First-principles data

Q: What does ωB97M-V//ωB97X-D3(BJ) give for the gas-phase dissociative ionization e⁻ + ZnEt(SMe) → Zn(SMe) + C2H5⁺ + 2 e⁻ (remark: not checked against measurements)?
A: The 0 K thermochemical limit for the reaction is 10.83 eV.